DFT results

Within WC, Zr_La (site 1 of 2) in NbTaLa₂O₈ in #3 (substituted fraction x = 1/4) (remark: doubtful: it includes the strain energy of another functional's geometry) is found to have an energy of substitution of 1.93 eV.
Within DFT-PBEsol, Sr_Y in Rh₃ZrY₂ in #164 (substituted fraction x = 1/12) is found to have an energy of substitution of 1.56 eV.
Within TM, As_P in Sr₄PSe₂ in #63 (substituted fraction x = 1/6) (remark: doubtful: it includes the strain energy of another functional's geometry) is found to have an energy of substitution of -0.25 eV.
Cr_V in MoV₂Si in #131 (substituted fraction x = 1/16) was studied in r2SCAN+rVV10, where its energy of substitution equals 0.51 eV.
Zr_Hf (8-fold site) in Sn₃Hf₅ in #193 (substituted fraction x = 1/20) was studied in PET-OMat-S (machine-learned potential), where its energy of substitution equals -0.29 eV.
Bi_Sn (site 2 of 2) in Sn₃Sr₉O₂ in #164 (substituted fraction x = 1/6) was studied in PET-OMat-S (machine-learned potential), where its energy of substitution equals -0.16 eV.
Al_As in La₄GeAs₂ in #122 (substituted fraction x = 1/8) was studied in DFT (r2SCAN), where its energy of substitution equals 3.02 eV.
Zr_Ti (next to 6 N) in Al₂Ti₅CN₂ in #166 (substituted fraction x = 1/20) was studied in PET-MAD-S 1.6 (machine-learned potential), where its energy of substitution equals 0.58 eV.
Within hybrid DFT (HSE06), Cd_Ga (site 4 of 4) in Al₃Ga₄InAs₈ in #6 (substituted fraction x = 1/16) (remark: doubtful: it includes the strain energy of another functional's geometry) is found to have an energy of substitution of 1.47 eV.
Within MACE-MPA-0+D3(BJ) (machine-learned potential), P substituting for S in Ag2Bi2O2SSe in P4mm (1 in 4) is found to have an energy of substitution of 1.64 eV.
Cr_Cu (next to 4 Al and 4 Cu) in D03 AlCu₃ (substituted fraction x = 1/24) was studied in r2SCAN+rVV10, where its energy of substitution equals 0.88 eV.
Within PET-OMat-S (machine-learned potential), Ge_In in GaInSc₃N₅ in #160 (substituted fraction x = 1/4) is found to have an energy of substitution of 0.04 eV.
Within PET-MAD-S 1.6 (machine-learned potential), Bi_Ta in TaZr₃S₈ in #166 (substituted fraction x = 1/4) (remark: doubtful: it includes the strain energy of another functional's geometry) is found to have an energy of substitution of 2.21 eV.
Within DFT (LDA), Se_Sb in PbHgNaSb in #216 (substituted fraction x = 1/8) (remark: doubtful: it includes the strain energy of another functional's geometry) is found to have an energy of substitution of -0.54 eV.
Ti_Zr in GaPd₉Zr₂ in #123 (substituted fraction x = 1/4) was studied in DFT (r2SCAN), where its energy of substitution equals 0.82 eV.
Hf substituting for Zr in ZrNbV4 in F-43m (1 in 4) was studied in DFT-PBEsol, where its energy of substitution equals -0.16 eV.
W_Mo in A15 PtMo₃ (substituted fraction x = 1/24) was studied in rMS-RPBEl (remark: doubtful: it includes the strain energy of another functional's geometry), where its energy of substitution equals 0.12 eV.
Within DFT (r2SCAN), Cu_Ta in wolframite TaInO₄ (substituted fraction x = 1/4) is found to have an energy of substitution of 12.75 eV.
Pb_In (site 3 of 3) in Al₄In₃ScN₈ in #156 (substituted fraction x = 1/9) was studied in vdW-DF-C09 (remark: doubtful: it includes the strain energy of another functional's geometry), where its energy of substitution equals 2.34 eV.
As_S (next to 1 Bi and 2 In) in InBi₂S₄I in #12 (substituted fraction x = 1/24) was studied in hybrid DFT (HSE06) (remark: doubtful: it includes the strain energy of another functional's geometry), where its energy of substitution equals 2.14 eV.
As_O (2-fold site) in sanmartinite (WZnO₄) (substituted fraction x = 1/16) was studied in DFT-PBEsol, where its energy of substitution equals 5.99 eV.
Cd_In (site 2 of 2) in In₄La₅Sr in #123 (substituted fraction x = 1/16) was studied in DFT (r2SCAN), where its energy of substitution equals 0.45 eV.
As_Al in Al₃Fe₂Si in #227 (substituted fraction x = 1/12) was studied in MS-B86bl (remark: doubtful: it includes the strain energy of another functional's geometry), where its energy of substitution equals 1.03 eV.
Se substituting for O in Sn2OF5 in C2/m (1 in 4) was studied in hybrid DFT (HSE06), where its energy of substitution equals 3.45 eV.
In substituting for Y in fergusonite YNbO4 in C2/c (1 in 4) was studied in DFT-PBEsol, where its energy of substitution equals 6.15 eV.
Within hybrid DFT (HSE06), Ti_V (site 2 of 3) in IrV₇ in #139 (substituted fraction x = 1/28) (remark: doubtful: it includes the strain energy of another functional's geometry) is found to have an energy of substitution of 0.67 eV.
Within PET-OMat-S (machine-learned potential), Co_Ni in Ni₄Ta₅P₄ in #2 (substituted fraction x = 1/8) is found to have an energy of substitution of 0.10 eV.
Within r2SCAN+SOC, I substituting for Te (site 1 of 2) in Zn4S2SeTe in P3m1 (1 in 8) is found to have an energy of substitution of 1.26 eV.
Ag_Pd in CuPdCa₂P₂ in #187 (substituted fraction x = 1/4) was studied in r2SCAN+rVV10, where its energy of substitution equals 0.92 eV.
Within SOGGA11, Al substituting for Mg (9-fold site) in Mg2AuGa2 in C2/m (1 in 12) (remark: doubtful: it includes the strain energy of another functional's geometry) is found to have an energy of substitution of 0.53 eV.
Ge_Al in Al₂Co₃Nb in #123 (substituted fraction x = 1/8) was studied in hybrid DFT (HSE06) (remark: doubtful: it includes the strain energy of another functional's geometry), where its energy of substitution equals 0.54 eV.
Ga_In (12-fold site) in In₅ZnCa in #123 (substituted fraction x = 1/20) was studied in PET-OMAD-S (machine-learned potential), where its energy of substitution equals 0.09 eV.